Compound; Space group; Functional; Result
ordered In0.5Al0.5I2; P21/m, No. 11; r2SCAN+rVV10; E_form -0.70 eV/atom
La4N3F(0001) slab; R-3m, No. 166; RPBE; N adsorption energy (RPBE) -1.52 eV